Simulation summary

compound & functional & remark & interstitial B E$_{m}$ ∥ [1$\bar{1}$0] [eV] & interstitial B E$_{m}$ ∥ [33$\bar{2}$] [eV] \\
\hline
B diffusion along the Σ11 (113)[1-10] symmetric tilt grain boundary in bcc W & r2SCAN & this method missed its lab check & 2.32 & 5.62 \\